Simulation summary

r²SCAN on HSE06 geometries gives the complex formed by Ga at the Al position and C at the Al position in sapphire (Al$_{2}$O$_{3}$) (charge 0, spin 1/2, about C1 symmetry, nucleus: Al with 6 O at 1.75 to 2.17 Å, 3.15 Å from the atom with the most spin, mean of 2 alike) (remark: this charge is never the stable one; the isotropic part lacks core polarization) a ²⁷Al isotropic hyperfine coupling constant of 15.3 MHz and a ²⁷Al anisotropic hyperfine constant b (A∥ = a + 2b) of 1.41 MHz.

HSE predicts that the complex formed by Ti at the Al position and Ca at the Al position in wurtzite AlN (charge +1, spin 1/2, about C1 symmetry, nucleus: Al with 4 N at 1.85 to 1.90 Å, 1.9 Å from the atom with the most spin, the lower in isotropic coupling's size of 2 such) (remark: the isotropic part lacks core polarization) has a ²⁷Al isotropic hyperfine coupling constant of -27.2 MHz and a ²⁷Al anisotropic hyperfine constant b (A∥ = a + 2b) of 0.80 MHz.